Simulation summary

Within r2SCAN+rVV10 with HSE06 band edges, Cu(111) on LaOCl(001) (matlockite structure) is found to have an n-SBH of 1.78 eV.

the interface between W(110) and ZnGa2O4(001) was studied in r2SCAN+rVV10 with HSE06 band edges, where its n-SBH equals 0.81 eV.

Al on BAs(001) was studied in r2SCAN with HSE06 band edges (remark: this method failed a lab check: a barrier's change between two contacts on one III–V crystal; this method failed a lab check: a barrier's change between two nitrides or other such compounds on Si or Ge), where its n-SBH equals 1.27 eV and its p-SBH equals 0.49 eV.

Within r2SCAN+rVV10 with HSE06 band edges, ScGe2(010) [Cmcm] on GaSe(0001) [P63/mmc] (remark: this method failed a lab check: a barrier's change between two metals on one substrate) is found to have an n-SBH of 0.23 eV and a p-SBH of 1.57 eV.

the O-terminated diamond(111)/Nb3Pt interface was studied in r2SCAN with HSE06 band edges (remark: this method failed its lab check), where its n-SBH equals 3.40 eV and its p-SBH equals 1.90 eV.

MoP(10-11) [P-6m2] on TiO2(100) [P42/mnm] was studied in r2SCAN+rVV10 with HSE06 band edges (remark: this method failed a lab check: a barrier's change between two metals on one substrate), where its n-SBH equals 0.52 eV and its p-SBH equals 2.85 eV.

single-layer ZrS2 supported on VSe2 was studied in r2SCAN+rVV10 with HSE06 band edges (remark: this method failed a lab check: a barrier's change between two contacts, against spectra), where its n-SBH equals 0.34 eV and its p-SBH equals 1.646 eV.

Pm-3m RuAl(100) on F-43m InSb(100) was studied in r2SCAN+rVV10 with HSE06 band edges (remark: this method failed a lab check: a barrier's change between two metals on one substrate), where its n-SBH equals -0.30 eV and its p-SBH equals 0.38 eV.